single boron atom on the (110) face of copper
functional: transition-state theory on PBEsol with r2SCAN+rVV10's prefactor
remark: the same calculation in r2SCAN+rVV10 missed its lab check on barriers; the adatom is metastable, as it's lower once it enters or rearranges the surface
rate constant k_hop(25 °C) per path, easiest direction: 1.5e+09 s⁻¹
rate constant k_hop(100 °C) per path, easiest direction: 8.6e+09 s⁻¹
rate constant k_hop(250 °C) per path, easiest direction: 6.3e+10 s⁻¹
rate constant k_hop(400 °C) per path, easiest direction: 1.9e+11 s⁻¹

reaction Si3H8* → SiH3SiH2* + SiH3* on Si-terminated C54-TiSi2(111) precovered with 5.9 I per nm², 1.36 nm² cell
functional: rev-vdW-DF2
remark: this method missed its lab check on clean surfaces' barriers; the layer rearranges into a higher form than its reference, and a lower one may exist; the surface itself rearranges; the layer has a lower arrangement that the search missed
reverse barrier referenced to the products adsorbed separately: 1.56 eV